crystal; symmetry; theory; calculated Eg^dir [eV]; reciprocal of the direction-averaged inverse hole effective mass [m_0]
Fr2TaOCl5; I4mm; HSE06; 4.255; 2.366